Simulation summary

Task: estimate the DFT (r2SCAN) result for interstitial H at the (110) twin boundary in monoclinic HfO2 (q = +1, boundary area per solute 1.15 nm²) (remark: not checked against measurements; no finite-size charge correction).
Answer: segregation energy from an interstitial site in bulk HfO2 (negative if bound) (most stable site) -0.25 eV